{"formula": "Mn1 O2 Zn1", "sg": "#115", "xc": "r2SCAN+rVV10", "calculated band gap [eV]": 0.0}
{"formula": "Al1 As1 Ga4 N4", "sg": "#44", "xc": "rMS-RPBEl", "calculated band gap [eV]": 0.0}
{"formula": "GeSi4", "sg": "I-4m2", "xc": "evGW@r2SCAN", "calculated band gap [eV]": 1.1, "expt.": "Si0.8Ge0.2 (alloy, amorphous): optical gap 1.62 eV (film, hydrogenated (a-Si1-xGex:H), glow discharge)"}
{"formula": "O6 Sn1 Sr2 Zr1", "sg": "#12", "xc": "DD-r2SCANH", "calculated band gap [eV]": 7.0}
{"formula": "AgCd2AlTe4", "sg": "I-42m", "case": "at 1.5 GPa", "xc": "hybrid DFT (HSE06)", "calculated band gap [eV]": 1.9}
{"formula": "2H graphite (C)", "xc": "HISS", "calculated band gap [eV]": 0.0, "expt.": "band gap 0.0 eV (graphite, 0 K)"}
{"formula": "HBr phase III", "case": "at 1.5 GPa", "xc": "GLLB-SC", "calculated band gap [eV]": 7.3}
{"formula": "α-MgSO4", "case": "at 5 GPa", "xc": "DFT (r2SCAN)", "calculated band gap [eV]": 7.0}